We ran DFT (r2SCAN) on IrZn2 (space group I4/mmm) and found that its magnetization M is 0.00 μB/atom.